Simulation summary

| formula | space group | functional | mean atomic volume [Å³ per atom] |
|---|---|---|---|
| ordered BaTe₀.₅S₀.₅ | R3̄m, no. 166 | r²SCAN+rVV10 | 37.5 |
| SmNi4Sn2 | I4/mcm | r2SCAN | 16.2 |
| NaPbLaRh6B7N7Te12 | P3 | r²SCAN+rVV10 | 20.2 |
| ThPo₂ | Pnma, no. 62 | r2SCAN | 39.3 |
| V₁₈Si₁₈As₁₇Te | Cmm2, no. 35 | r2SCAN | 14.4 |
| Zn₃CrO₆ | P4̄2₁m, no. 113 | r²SCAN+rVV10 | 12.8 |
| CsTa₈Si₈N₂₀ | P6̄m2, no. 187 | r²SCAN+rVV10 | 12.6 |
| Ti2Ta3Nb2S2 | I4/mmm | r2SCAN | 17.4 |